1. Ir(111) surface with a 1/4 ML (2×2) oxygen overlayer in fcc hollow sites, surface Ir atom (bonded to O and 9 Ir, and to O of the adsorbate; 1.1 Å below the adsorbate-free surface's top heavy atom; one of 2 alike) beside intact adsorbed O3, adsorbed at a surface density of 0.98 × 10¹⁴ per cm²: r²SCAN ΔSCF on r²SCAN+rVV10 geometries (remark: at best metastable, as a reacted form is lower) Ir 4f7/2 core-electron binding energy (CEBE) from EF on a scale anchored to one measured line 61.00 eV, ΔEB(Ir 4f7/2) relative to the substrate line 0.19 eV, initial-state contribution to the Ir 4f7/2 core-level shift relative to the substrate peak 0.13 eV, ΔBE_final(Ir 4f7/2) vs. substrate peak 0.06 eV